DFT results

DFT (r2SCAN) run on amorphous InGaZnO4 of low density (5.24 g/cm³), In atom (bonded to 5 O; 3.07 Å from the defect) at interstitial H (charge -1; as a hydroxyl; nearest metals Ga at 2.4 Å, Zn at 2.5 Å, Ga at 2.6 Å, Zn at 2.6 Å and Zn at 3.0 Å) (remark: not checked against measurements; a learned potential made the glass; metals trap two of the electrons, and in HSE06 such forms are almost never as stable as charge +1; includes a lasting rearrangement of the glass; without the cell's charged background, about 0.2 eV higher per unit of positive charge; with the core hole its sign may differ) finished: In 1s binding energy shift without final-state effects, relative to the In average in the defect-free film = -0.23 eV, initial-state In 1s core-level shift (CLS) from the same atom's binding energy in the pristine structure = 0.13 eV
DFT (r2SCAN) run on amorphous In-Ga-Zn-O (In:Ga:Zn = 2:1:1), In atom (bonded to 5 O; to 6 O without the defect; 2.47 Å from the defect) at an O vacancy (charge +2; the missing O was bonded to 2 In and 2 Zn; nearest metals Zn at 2.2 Å, Zn at 2.4 Å, In at 2.5 Å, In at 2.7 Å and Ga at 2.9 Å) (remark: not checked against measurements; a learned potential made the glass; includes a lasting rearrangement of the glass; without the cell's charged background, about 0.2 eV higher per unit of positive charge; with the core hole its sign may differ) finished: In 1s binding energy shift without final-state effects, relative to the In average in the defect-free film = -0.10 eV, initial-state In 1s core-level shift (CLS) from the same atom's binding energy in the pristine structure = 0.49 eV
DFT (r2SCAN) run on non-crystalline In2O3, In atom (bonded to 5 O; 3.99 Å from the defect) at interstitial H (charge +1; as a hydroxyl; nearest metals In at 2.7 Å, In at 2.7 Å, In at 2.7 Å, In at 2.8 Å and In at 2.9 Å) (remark: not checked against measurements; a learned potential made the glass; without the cell's charged background, about 0.2 eV higher per unit of positive charge; with the core hole its sign may differ) finished: In 1s binding energy shift without final-state effects, relative to the In average in the defect-free film = -0.19 eV, initial-state In 1s core-level shift (CLS) from the same atom's binding energy in the pristine structure = 0.02 eV